Computed values

compound & space group & theory & result \\
\hline
ScRhSi & Pnma & r2SCAN & interband part of Im ε(ω) at a photon energy of 3 eV 14; interband part of Im ε(ω) at a photon energy of 5 eV 8.7 \\
Ca3Mg7In4 & C2/m & r2SCAN & interband part of Im ε(ω) at a photon energy of 0.5 eV 73; interband part of Im ε(ω) at a photon energy of 0.75 eV 53; interband part of Im ε(ω) at a photon energy of 1 eV 43; interband part of Im ε(ω) at a photon energy of 1.25 eV 35; interband part of Im ε(ω) at a photon energy of 1.5 eV 28; interband part of Im ε(ω) at a photon energy of 2 eV 20 \\